compound & symmetry & system & theory & remark & result \\
\hline
perovskite Ti$_{3}$AlC & - & - & DFT-LDA & - & electronic DOS in a window of about ±0.4 eV centered on the Fermi energy 0.634 states/eV per atom \\
CaRhN & P4$_{2}$/mmc & - & MS-B86bl & - & electronic DOS in a window of about ±0.4 eV centered on the Fermi energy 0.428 states/eV per atom \\
Ca$_{2}$O$_{2}$Br$_{2}$Cl & Cm & - & r2SCAN+rVV10 & - & electronic DOS in a window of about ±0.4 eV centered on the Fermi energy 0.362 states/eV per atom \\
Ca$_{8}$SnGeP$_{2}$ & I4/mmm & - & r2SCAN+rVV10 & - & electronic DOS in a window of about ±0.4 eV centered on the Fermi energy 0.359 states/eV per atom \\
CGe$_{8}$Si$_{3}$ & P3m1 & - & DFT (PBEsol) & - & electronic DOS in a window of about ±0.4 eV centered on the Fermi energy 0.122 states/eV per atom; Voigt–Reuss–Hill shear modulus 47.50 GPa; Hill Young's modulus E$_{H}$ 119.2 GPa; C11 140.8 GPa; C12 57.64 GPa; C13 33.56 GPa \\
Ag2CuAuGa8 & I4/mmm & - & BEEF-vdW & - & electronic DOS in a window of about ±0.4 eV centered on the Fermi energy 0.347 states/eV per atom \\
CTiV & P3m1 & 3:3 superlattice & r2SCAN meta-GGA & - & electronic DOS in a window of about ±0.4 eV centered on the Fermi energy 0.747 states/eV per atom \\
A15 Mo$_{3}$Ge & - & - & DFT (PBEsol) & doubtful: two programs disagree under PBEsol & electronic DOS in a window of about ±0.4 eV centered on the Fermi energy 0.504 states/eV per atom \\
La$_{4}$Ru$_{4}$Si$_{3}$Ge & I4mm & at p = 1 GPa & r2SCAN meta-GGA & - & electronic DOS in a window of about ±0.4 eV centered on the Fermi energy 0.652 states/eV per atom \\
FeMo5Ge2 & P-4m2 & - & r2SCAN+rVV10 & - & electronic DOS in a window of about ±0.4 eV centered on the Fermi energy 0.576 states/eV per atom; spin polarization around the Fermi energy 6.47 %; max. atomic spin moment m$_{s}$ 2.696 μ_B \\
LiYAl4 & P-3m1 & - & vdW-DF3-opt2 & - & electronic DOS in a window of about ±0.4 eV centered on the Fermi energy 0.427 states/eV per atom \\
HgSbP & P3m1 & - & r2SCAN+D3(BJ) & - & electronic DOS in a window of about ±0.4 eV centered on the Fermi energy 0.120 states/eV per atom; highest Γ-point phonon frequency of the simulation cell 356.5 cm^-1 \\
TaWMo$_{2}$S$_{8}$ & P3m1 & (0001)-plane biaxial strain: +1.5% & r2SCAN+D3(BJ) & - & electronic DOS in a window of about ±0.4 eV centered on the Fermi energy 0.179 states/eV per atom; energy relative to the unstrained structure 7.183 meV/atom; mean in-plane stress σ$_{∥}$ (positive = tensile) 4.167 GPa \\
Sn$_{3}$Ge$_{11}$ & R3m & - & DFT (PBEsol) & - & electronic DOS in a window of about ±0.4 eV centered on the Fermi energy 0.085 states/eV per atom; Voigt–Reuss–Hill shear modulus 36.04 GPa; Hill Young's modulus E$_{H}$ 89.86 GPa; C11 110.2 GPa; C12 37.32 GPa; C13 28.86 GPa \\
CuZnAl$_{4}$ & I4$_{1}$/amd & - & HISS & - & electronic DOS in a window of about ±0.4 eV centered on the Fermi energy 0.210 states/eV per atom \\
MgTaPt$_{6}$ & Cmmm & - & r2SCAN meta-GGA & - & electronic DOS in a window of about ±0.4 eV centered on the Fermi energy 0.793 states/eV per atom; highest Γ-point phonon frequency of the simulation cell 271.4 cm^-1; excess enthalpy over a mechanical mixture of I4/mmm TaPt$_{3}$ and I4/mmm MgPt$_{3}$ -2.268 meV/atom \\